| compound | space group | functional | result |
|---|---|---|---|
| monoclinic TlAg3O3 | P2/c, monoclinic | r²SCAN | mass density 8.47 g/cc; ΔE vs. competing phases 23 meV per atom; cohesive energy per atom 3.10 eV atom⁻¹; D(E_F) 0.10 per eV per atom |
| CoPtBe2 | Fm-3m | r²SCAN | V/N 9.9 A^3/atom |